Computed values

Compound; Space group; Theory; Result
Cr5Se8; C2/m, monoclinic; r2SCAN+rVV10; "elongation of the crystal's equilibrium form 1.32; flatness of the equilibrium crystal shape 1.38; fraction of the Wulff shape covered by the predominant {hkl} family 40 %; average surface energy γ_avg of the Wulff particle 0.56 J m⁻²; formation energy of a 5-nanometer particle -0.665 eV per atom; equilibrium crystal shape (ECS) sphericity Ψ 0.85"
Mg3MoN4; Pmn21, orthorhombic; r2SCAN (on a learned potential's structures, which DFT didn't relax again where its forces were small, with any size correction from that potential's own relaxations); copper interstitial migration energy along the most favorable pathway 0.569 eV